First-principles data

r2SCAN+rVV10//rev-vdW-DF2 gives the fragmentation of surface-bound Mo(C6H6)(NH3) into surface-bound Mo(NH3) and C6H6 on the (001) face of beta-Mo2N terminated by molybdenum and nitrogen (remark: this method puts whole depositions too far uphill; close to its periodic image, so may depend on the cell's size) a ΔE_rxn (species adsorbed separately) of -0.33 eV.

ωB97M-V//r2SCAN+rVV10 gives the reaction [C4H9S]* + HfCl4 → Cl* + [C4H9S]HfCl3 at a full inhibitor layer of butanethiol (bound by BuSH + OH* → C4H9S* + H2O; 3.3 per nm²) on a-HfO2 slab with 6.7 surface OH per nm² (lateral cell area: 1.19 nm²) (remark: not checked against measurements; one patch of a glass that a learned potential made) a reaction energy to the fully separated products, referenced to the separated reactants of 0.37 eV.